{"formula": "ligand-exchange pathway from SiHCl₃ + In(CH₃)₃ to SiHCl₂CH₃ + In(CH₃)₂Cl in the gas phase", "xc": "transition-state theory with Eckart tunneling on r2SCAN-D4//ωB97X-D3(BJ)", "remark": "not checked against measurements", "log10 of the rate constant in cm³ molecule⁻¹ s⁻¹ (100 °C, high-pressure limit)": -26.3, "log10 of the rate constant in cm³ molecule⁻¹ s⁻¹ (200 °C, high-pressure limit)": -24.0, "log10 of the rate constant in cm³ molecule⁻¹ s⁻¹ (300 °C, high-pressure limit)": -22.6, "log10 of the rate constant in cm³ molecule⁻¹ s⁻¹ (400 °C, high-pressure limit)": -21.5}